Calculations on tetragonal WPt₈ [I4/mmm, tetragonal] with r²SCAN yield an electronic density of states near the Fermi level (within about 0.4 eV) of 0.807 states/eV per atom.
Calculations on YTaN2 [Pnma] with r²SCAN yield an electronic density of states near the Fermi level (within about 0.4 eV) of 0.184 states/eV per atom.
With r²SCAN+D3(BJ), we obtain for Pt4AgPdGe2 [Cm] an electronic density of states near the Fermi level (within about 0.4 eV) of 0.332 states/eV per atom and a mixing energy relative to Pt₂PdGe and Pt₂AgGe in the C2/m structure of 4.919 meV per atom.
With GGA-PBEsol, we obtain for In_Ge in tetragonal LaIr₂SnGe [P4/nmm, tetragonal] (on 1 of 8 sublattice sites) an electronic density of states near the Fermi level (within about 0.4 eV) of 0.591 states/eV per atom.
With OFR2, we obtain for MgAlB4 [P6/mmm] an electronic density of states near the Fermi level (within about 0.4 eV) of 0.118 states/eV per atom.
With vdW-DF2, we obtain for hexagonal Zr₅Pb₃Te [P6₃/mcm, hexagonal] an electronic density of states near the Fermi level (within about 0.4 eV) of 0.537 states/eV per atom.
With N12, we obtain for neutral V_Pd in monoclinic Ba₂Pd₆AlB [C2/m, monoclinic] (calculated in a cell of 30 atoms) an electronic density of states near the Fermi level (within about 0.4 eV) of 0.432 states/eV per atom.
With r²SCAN+SOC, we obtain for Ge_As in monoclinic Cu₃AsSSe₃ [Cm, monoclinic] (on 1 of 4 sublattice sites) an electronic density of states near the Fermi level (within about 0.4 eV) of 0.352 states/eV per atom.
With r²SCAN+rVV10, we obtain for Fe_Al in tetragonal Ta₂MoAlN₂ [P4/nmm, tetragonal] (on 1 of 8 sublattice sites) an electronic density of states near the Fermi level (within about 0.4 eV) of 0.282 states/eV per atom.
With r²SCAN, we obtain for trigonal NbSi₄C₅ [P3m1, trigonal] an electronic density of states near the Fermi level (within about 0.4 eV) of 0.216 states/eV per atom.
Calculations on LaPtPdIn [R3m] with r²SCAN yield an electronic density of states near the Fermi level (within about 0.4 eV) of 0.477 states/eV per atom.
With GGA-PBEsol, we obtain for neutral Auᵢ in tetragonal MgAu₅Bi [P4/mmm, tetragonal] (calculated in a cell of 28 atoms) an electronic density of states near the Fermi level (within about 0.4 eV) of 0.331 states/eV per atom.
With r²SCAN, we obtain for Be_Fe in Heusler MnFe₂Si (6.25% Be-doped) (remark: doubtful) an electronic density of states near the Fermi level (within about 0.4 eV) of 0.630 states/eV per atom, a spin polarization near the Fermi level of 81.84 %, a total magnetization of the cell of 24 μB and a largest atomic spin magnetic moment of 2.814 μB.
Calculations on neutral Vac_V (site 1 of 2) in monoclinic Ta₂WV₃C₆ [C2/m, monoclinic] (calculated in a cell of 24 atoms) with mBEEF yield an electronic density of states near the Fermi level (within about 0.4 eV) of 0.432 states/eV per atom.
With HISS, we obtain for Al_In in tetragonal InBi [P4/nmm, tetragonal] (on 1 of 16 sublattice sites) an electronic density of states near the Fermi level (within about 0.4 eV) of 0.265 states/eV per atom.
With BLYP, we obtain for neutral V_In in a sheet of InSb₂Se (calculated in a cell of 36 atoms) an electronic density of states near the Fermi level (within about 0.4 eV) of 0.373 states/eV per atom.
Calculations on monoclinic Pd₃PtGe₂ [C2/c, monoclinic] with HSE yield an electronic density of states near the Fermi level (within about 0.4 eV) of 0.148 states/eV per atom.
With HSEsol, we obtain for a neutral Co vacancy (site 1 of 2) in IrCo6Ni [P-6m2] (24-atom cell) (remark: doubtful: the run may have ended in a false, metastable or unconverged electronic or spin state) an electronic density of states near the Fermi level (within about 0.4 eV) of 0.335 states/eV per atom, a spin polarization near the Fermi level of -34.50 %, a total magnetization of the cell of 38.94 μB and a largest atomic spin magnetic moment of 2.190 μB.
With TASK, we obtain for neutral Cu_Ir in rhombohedral Ba₂IrCu [R3m, rhombohedral] (calculated in a cell of 28 atoms) an electronic density of states near the Fermi level (within about 0.4 eV) of 0.527 states/eV per atom.
Calculations on neutral Pt_Ge (site 1 of 3) in tetragonal Sr₂PtZn₃Ge₄ [P4̄m2, tetragonal] (calculated in a cell of 30 atoms) with TM yield an electronic density of states near the Fermi level (within about 0.4 eV) of 0.378 states/eV per atom.
Calculations on tetragonal TiAuGa₂ [P4/mmm, tetragonal] with MS0 yield an electronic density of states near the Fermi level (within about 0.4 eV) of 0.450 states/eV per atom.
With r²SCAN, we obtain for neutral V_La (5-fold site) in tetragonal La₂Sb [P4/nmm, tetragonal] (calculated in a cell of 24 atoms) an electronic density of states near the Fermi level (within about 0.4 eV) of 1.029 states/eV per atom.
Calculations on neutral V_Hf (site 1 of 2) in hexagonal Hf₃ZrNb₂N₆ [P6̄m2, hexagonal] (calculated in a cell of 48 atoms) with HSE yield an electronic density of states near the Fermi level (within about 0.4 eV) of 0.215 states/eV per atom.
Calculations on neutral V_Si in tetragonal SrCoSi [P4/nmm, tetragonal] (calculated in a cell of 24 atoms) with r²SCAN yield an electronic density of states near the Fermi level (within about 0.4 eV) of 0.673 states/eV per atom.